Simulation summary

Q: What does r2SCAN give for interstitial H (H_i) diffusion in zincblende gallium phosphide (#216) (charge state +1)?
A: The migration barrier for 3D percolation is 0.77 eV.